Calculated properties

| Formula | System | Functional | Remark | Result |
|---|---|---|---|---|
| a 2-atom Au cluster on Ir(111) | lowest form found, unreacted with the surface | RPBE | the same calculation in r2SCAN+rVV10 missed its lab check | cluster binding energy per atom vs. separated adatoms on the surface (positive = bound) 0.02 eV; energy cost of splitting off one atom as an isolated adatom 0.05 eV; excess energy per atom relative to the bulk metal 0.02 eV; Eb/n relative to isolated gas-phase atoms (positive = bound) 2.44 eV |
| a 3-atom Au cluster on α-cristobalite SiO2(101) with 4.9 single silanols per nm² | lowest form found, unreacted with the surface | r²SCAN+rVV10 | this method missed its lab check | cluster binding energy per atom vs. separated adatoms on the surface (positive = bound) 1.29 eV; excess energy per atom relative to the bulk metal 1.99 eV; Eb/n relative to isolated gas-phase atoms (positive = bound) 1.83 eV |
| Ir_6 on fully CH₃-terminated Si(111) (one CH₃ on each top Si atom) | lowest form found, unreacted with the surface | rev-vdW-DF2 | the same calculation in r2SCAN+rVV10 missed its lab check; may include a change of the surface itself; an atom lies within the surface; includes the cost of raising sunken adatoms to the surface; a larger cell may hold a lower, longer shape; rests on an intact structure that is metastable against reacting with the surface | cluster binding energy per atom vs. separated adatoms on the surface (positive = bound) 0.57 eV; energy cost of splitting off one atom as an isolated adatom 1.98 eV |
| Ag_6 cluster on the clean m-HfO₂(1̄11) surface | lowest form found, unreacted with the surface | HSE06+D3(BJ)//r²SCAN+rVV10 | the same calculation in r2SCAN+rVV10 missed its lab check; the flat form isn't level | cluster binding energy per atom vs. separated adatoms on the surface (positive = bound) 1.10 eV; Eb/n relative to isolated gas-phase atoms (positive = bound) 1.91 eV; energy required to break up into separate 4- and 2-atom clusters on the surface 0.89 eV |
| a 2-atom Mo cluster on TiN(111), with a full layer of NH in the places of the next N | lowest form found, unreacted with the surface | r²SCAN+rVV10 | this method missed its lab check; rests on an intact structure that is metastable against reacting with the surface; an idealized termination | cluster binding energy per atom vs. separated adatoms on the surface (positive = bound) 0.17 eV; energy cost of splitting off one atom as an isolated adatom 0.35 eV; excess energy per atom relative to the bulk metal 3.24 eV; Eb/n relative to isolated gas-phase atoms (positive = bound) 2.75 eV |
| Ru_5/AlN(101̄0) (clean surface) | lowest form found, unreacted with the surface | rev-vdW-DF2 | the same calculation in r2SCAN+rVV10 missed its lab check; a larger cell may hold a lower, longer shape | cluster binding energy per atom vs. separated adatoms on the surface (positive = bound) 1.53 eV; energy cost of splitting off one atom as an isolated adatom 2.35 eV; excess energy per atom relative to the bulk metal 2.06 eV; Eb/n relative to isolated gas-phase atoms (positive = bound) 5.09 eV; energy required to break up into separate 3- and 2-atom clusters on the surface 3.06 eV |
| 4-atom molybdenum nucleus on the surface of monolayer MoS₂ | lowest form found, unreacted with the surface | rev-vdW-DF2 | the same calculation in r2SCAN+rVV10 missed its lab check; rests on an intact structure that is metastable against reacting with the surface | cluster binding energy per atom vs. separated adatoms on the surface (positive = bound) 2.22 eV; energy cost of splitting off one atom as an isolated adatom 3.55 eV; excess energy per atom relative to the bulk metal 2.84 eV; Eb/n relative to isolated gas-phase atoms (positive = bound) 3.92 eV; energy required to break up into separate 2- and 2-atom clusters on the surface 3.69 eV |
| Au_3/TiC(100) (clean surface) | lowest form found, unreacted with the surface | RPBE | the same calculation in r2SCAN+rVV10 missed its lab check | cluster binding energy per atom vs. separated adatoms on the surface (positive = bound) 0.62 eV; energy cost of splitting off one atom as an isolated adatom 0.96 eV; excess energy per atom relative to the bulk metal 0.31 eV; Eb/n relative to isolated gas-phase atoms (positive = bound) 2.15 eV |
| Pt_3 supported on hydroxylated α-Al₂O₃ (0001) with 15.3 bridging OH/nm² | lowest form found, unreacted with the surface | PBEsol | the same calculation in r2SCAN+rVV10 missed its lab check; the program warned about an electronic state | cluster binding energy per atom vs. separated adatoms on the surface (positive = bound) 1.36 eV; energy cost of splitting off one atom as an isolated adatom 2.38 eV; excess energy per atom relative to the bulk metal 2.85 eV; Eb/n relative to isolated gas-phase atoms (positive = bound) 3.57 eV |
| cluster of 2 In atoms on Ru(0001) precovered with 0.25 ML of O at hcp sites in a (2×2) pattern | lowest form found, unreacted with the surface | RPBE | the same calculation in r2SCAN+rVV10 missed its lab check | cluster binding energy per atom vs. separated adatoms on the surface (positive = bound) -0.01 eV; energy cost of splitting off one atom as an isolated adatom -0.01 eV; Eb/n relative to isolated gas-phase atoms (positive = bound) 2.37 eV |
| 4-atom tungsten nucleus on the surface of monolayer MoTe₂ | lowest form found, unreacted with the surface | rev-vdW-DF2 | the same calculation in r2SCAN+rVV10 missed its lab check; an atom lies within the surface; includes the cost of raising sunken adatoms to the surface; rests on an intact structure that is metastable against reacting with the surface | cluster binding energy per atom vs. separated adatoms on the surface (positive = bound) -0.30 eV; energy cost of splitting off one atom as an isolated adatom 1.45 eV |
| clean Ta-terminated θ-TaN(0001) surface with an adsorbed Ru_4 cluster | lowest form found, unreacted with the surface | r²SCAN+rVV10 | this method missed its lab check; a larger cell may hold a lower, longer shape; the program warned about an electronic state; the slab's magnetism may be an artefact | cluster binding energy per atom vs. separated adatoms on the surface (positive = bound) -0.28 eV; energy cost of splitting off one atom as an isolated adatom -0.43 eV; excess energy per atom relative to the bulk metal -0.03 eV; Eb/n relative to isolated gas-phase atoms (positive = bound) 6.70 eV; energy required to break up into separate 2- and 2-atom clusters on the surface -0.39 eV |
| a 5-atom Rh cluster on monolayer MoSe2 | lowest form found, unreacted with the surface | PBEsol | the same calculation in r2SCAN+rVV10 missed its lab check | cluster binding energy per atom vs. separated adatoms on the surface (positive = bound) 0.85 eV; energy cost of splitting off one atom as an isolated adatom 1.37 eV; excess energy per atom relative to the bulk metal 2.29 eV; Eb/n relative to isolated gas-phase atoms (positive = bound) 4.39 eV |
| Ni_2/InP(110) (clean surface) | lowest form found, including any reaction with the surface | rev-vdW-DF2 | the same calculation in r2SCAN+rVV10 missed its lab check; an atom lies within the surface; it reacts with the surface, and a lower structure may well be missing | cluster binding energy per atom vs. separated adatoms on the surface (positive = bound) 0.70 eV; excess energy per atom relative to the bulk metal 0.28 eV |
| 6-atom iridium nucleus on the clean α-MoO₃(010) surface | lowest form found, unreacted with the surface | HSE06+D3(BJ)//r²SCAN+rVV10 | the same calculation in r2SCAN+rVV10 missed its lab check; the program warned about an electronic state; the flat form isn't level | cluster binding energy per atom vs. separated adatoms on the surface (positive = bound) 0.54 eV; Eb/n relative to isolated gas-phase atoms (positive = bound) 4.42 eV |
| a 6-atom W cluster on monolayer WS2 | lowest form found, unreacted with the surface | rev-vdW-DF2 | the same calculation in r2SCAN+rVV10 missed its lab check | cluster binding energy per atom vs. separated adatoms on the surface (positive = bound) 4.00 eV; excess energy per atom relative to the bulk metal 3.10 eV; Eb/n relative to isolated gas-phase atoms (positive = bound) 5.63 eV |
| Mo_2 adsorbed on pristine β-Mo₂N(001) | lowest form found, unreacted with the surface | PBEsol | the same calculation in r2SCAN+rVV10 missed its lab check; rests on an intact structure that is metastable against reacting with the surface | cluster binding energy per atom vs. separated adatoms on the surface (positive = bound) 0.29 eV; energy cost of splitting off one atom as an isolated adatom 0.59 eV; excess energy per atom relative to the bulk metal 1.96 eV; Eb/n relative to isolated gas-phase atoms (positive = bound) 5.16 eV |
| Al_3/MgO(100) (clean surface) | lowest form found, unreacted with the surface | r²SCAN+rVV10 | this method missed its lab check | cluster binding energy per atom vs. separated adatoms on the surface (positive = bound) 0.83 eV; energy cost of splitting off one atom as an isolated adatom 1.17 eV; excess energy per atom relative to the bulk metal 1.44 eV; Eb/n relative to isolated gas-phase atoms (positive = bound) 2.30 eV |
| 6-atom Cu nucleus on an Ag(111) substrate | lowest form found, unreacted with the surface | RPBE | the same calculation in r2SCAN+rVV10 missed its lab check | cluster binding energy per atom vs. separated adatoms on the surface (positive = bound) 0.39 eV; energy cost of splitting off one atom as an isolated adatom 0.54 eV; excess energy per atom relative to the bulk metal 0.70 eV; Eb/n relative to isolated gas-phase atoms (positive = bound) 2.33 eV; energy required to break up into separate 4- and 2-atom clusters on the surface 0.89 eV; energy required to break up into separate 3- and 3-atom clusters on the surface 0.99 eV |
| a 5-atom Ag cluster on Ti(0001) | lowest form found, unreacted with the surface | PBEsol | the same calculation in r2SCAN+rVV10 missed its lab check; the program warned about an electronic state; the slab's magnetism may be an artefact | cluster binding energy per atom vs. separated adatoms on the surface (positive = bound) 0.10 eV; excess energy per atom relative to the bulk metal -0.29 eV; Eb/n relative to isolated gas-phase atoms (positive = bound) 3.38 eV; energy required to break up into separate 3- and 2-atom clusters on the surface 0.16 eV |
| Rh_2/GaN(101̄0) (clean surface) | lowest form found, unreacted with the surface | rev-vdW-DF2 | the same calculation in r2SCAN+rVV10 missed its lab check | cluster binding energy per atom vs. separated adatoms on the surface (positive = bound) 0.81 eV; energy cost of splitting off one atom as an isolated adatom 1.62 eV; excess energy per atom relative to the bulk metal 1.88 eV; Eb/n relative to isolated gas-phase atoms (positive = bound) 4.23 eV |
| 4-atom Au nucleus on an Al(111) substrate | lowest form found, unreacted with the surface | r²SCAN+rVV10 | this method missed its lab check; a larger cell may hold a lower, longer shape | cluster binding energy per atom vs. separated adatoms on the surface (positive = bound) 0.15 eV; energy cost of splitting off one atom as an isolated adatom 0.19 eV; excess energy per atom relative to the bulk metal -0.03 eV; Eb/n relative to isolated gas-phase atoms (positive = bound) 3.85 eV; energy required to break up into separate 2- and 2-atom clusters on the surface 0.21 eV |
| a 3-atom Ru cluster on bare monoclinic ZrO2(-111) | lowest form found, unreacted with the surface | r²SCAN+rVV10 | this method missed its lab check; rests on an intact structure that is metastable against reacting with the surface; its magnetic state differs between methods | cluster binding energy per atom vs. separated adatoms on the surface (positive = bound) 1.07 eV; energy cost of splitting off one atom as an isolated adatom 1.65 eV |
| 4-atom Ti nucleus on a Cu(111) substrate | lowest form found, unreacted with the surface | PBEsol | the same calculation in r2SCAN+rVV10 missed its lab check | cluster binding energy per atom vs. separated adatoms on the surface (positive = bound) 0.89 eV; energy cost of splitting off one atom as an isolated adatom 1.15 eV; excess energy per atom relative to the bulk metal 1.09 eV; Eb/n relative to isolated gas-phase atoms (positive = bound) 4.73 eV; energy required to break up into separate 2- and 2-atom clusters on the surface 1.59 eV |